Simulation summary

wurtzite beryllium oxide, Ge$_{\mathrm{Be}}$, charge state +2, free-carrier scattering neglected, defect concentration 1 × 10²⁰ cm⁻³, T = 300 K, RTA / r²SCAN + T-matrix and Boltzmann transport (remark: this method missed its lab check on dopants that give free carriers; the defect's scattering is probably a little low) / ν at 50% cumulative κ$_{L}$ 10 THz / phonon mean-free-path threshold below which 50% of heat conduction occurs 40 nm
monoclinic ZrO2 in P21/c, Al on Zr's site, charge -1, no free-carrier scattering, 1e20 defects/cm³, 300 K, relaxation-time approximation / r²SCAN + T-matrix and Boltzmann transport (remark: this method missed its lab check on dopants that give free carriers; the defect's scattering is probably a little low; the host's anharmonic force constants fit less well than usual) / ν at 50% cumulative κ$_{L}$ 2.7 THz / phonon mean-free-path threshold below which 50% of heat conduction occurs 26 nm
4H-silicon carbide in P6$_{3}$mc, P$_{\mathrm{C}}$, 1×10²⁰ cm⁻³ defects of charge +1 on quasi-cubic C sites of the 4H lattice, at 300 K within the RTA, ignoring scattering by free carriers / HSE06 (partly with r²SCAN force constants) + T-matrix and Boltzmann transport (remark: the same calculation in r2SCAN missed its lab check on dopants that give free carriers; the defect's scattering is probably a little low) / ν at 50% cumulative κ$_{L}$ 3.9 THz / phonon mean-free-path threshold below which 50% of heat conduction occurs 1100 nm
cubic aluminum phosphide, N$_{\mathrm{P}}$, uncharged defects at 1E20/cm3, 300 K, relaxation-time approx. / HSE06 (partly with r²SCAN force constants) + T-matrix and Boltzmann transport (remark: the same calculation in r2SCAN missed its lab check) / ν at 50% cumulative κ$_{L}$ 2.4 THz / phonon mean-free-path threshold below which 50% of heat conduction occurs 390 nm
cubic gallium arsenide, H$_{\mathrm{As}}$, q = -2, H relaxed off-site to a vacancy–interstitial-like geometry, no electron–phonon scattering, defect density 1e20 cm⁻³, T = 300 K, relaxation time approximation / PBEsol (partly with r²SCAN force constants) + T-matrix and Boltzmann transport (remark: the same calculation in r2SCAN missed its lab check on dopants that give free carriers; the defect's scattering is probably a little low; may not be converged in the phonon mesh; from a small supercell, whose images affect the defect strongly; rough, as an atom is too loosely held to be harmonic; rough, as it relaxed to another structure than r2SCAN's; that move may be an artifact of one k-point; rough, as its distortion may be an artifact of one k-point) / ν at 50% cumulative κ$_{L}$ 1.9 THz / phonon mean-free-path threshold below which 50% of heat conduction occurs 29 nm
zinc-blende boron phosphide in F$\bar{4}$3m, Ta$_{\mathrm{B}}$, RTA at 300 K, 1×10^20 uncharged defects per cm³, each with 2 unpaired electrons / HSE06 (partly with r²SCAN force constants) + T-matrix and Boltzmann transport (remark: the same calculation in r2SCAN missed its lab check; leaves out scattering by the defect's spin or reorientation; from a small supercell, whose images affect the defect strongly) / ν at 50% cumulative κ$_{L}$ 5.8 THz / phonon mean-free-path threshold below which 50% of heat conduction occurs 78 nm
corundum-type gallium oxide, B$_{\mathrm{Ga}}$, neutral, B relaxed off-center, defect concentration 1 × 10²⁰ cm⁻³, 300 K, RTA / HSE06 (partly with r²SCAN force constants) + T-matrix and Boltzmann transport (remark: the same calculation in r2SCAN missed its lab check; the change in the bonds probably reaches beyond the atoms calculated) / ν at 50% cumulative κ$_{L}$ 2.4 THz / phonon mean-free-path threshold below which 50% of heat conduction occurs 56 nm
zinc-blende InAs in F-43m, Zr on In's site, charge +1, no free-carrier scattering, 1e20 defects/cm³, 300 K, relaxation-time approximation / r²SCAN + T-matrix and Boltzmann transport (remark: this method missed its lab check on dopants that give free carriers; the defect's scattering is probably a little low; the host's gap nearly or wholly closes in this functional) / ν at 50% cumulative κ$_{L}$ 0.97 THz / phonon mean-free-path threshold below which 50% of heat conduction occurs 290 nm